Calculated properties

C_i near the a-HfO<sub>2</sub>/a-In<sub>3</sub>GaZn<sub>2</sub>O<sub>8</sub> interface, 0.9 Å into the amorphous In3GaZn2O8 from interface 2, bonded to 3 O at charge +4, bonded to 1 In + 2 O at charge +2 | r²SCAN (remark: one site in one model; one charge is only metastable; includes a wider rearrangement of the stack; not converged with the cell's size; its depth differs with its charge; the same calculation in HSE06 missed its lab check) | thermodynamic transition level ε(+4/+3) relative to the valence band maximum of amorphous In<sub>3</sub>GaZn<sub>2</sub>O<sub>8</sub> 3.56 eV | thermodynamic transition level ε(+4/+2) relative to the valence band maximum of amorphous In<sub>3</sub>GaZn<sub>2</sub>O<sub>8</sub> 2.21 eV